First-principles data

Formula  Symmetry  System  Functional  Average volume per atom [Å³ per atom]
tetragonal ScZr₂Si₂  P4/mbm  -  r²SCAN+rVV10  18.7
Ti16Ge24Si8F  P1  no spin  r²SCAN  15.4
orthorhombic ordered Ta₀.₅Nb₀.₅  Cmmm  -  r²SCAN  18.0
Sr5Bi3O  Pnma  -  r²SCAN  34.8